ordered LiCd0.5Zn0.5P (R3m)
functional: GGA-PBEsol
remark: doubtful
average ε∞: 10.59
static refractive index n(0) averaged over directions: 3.255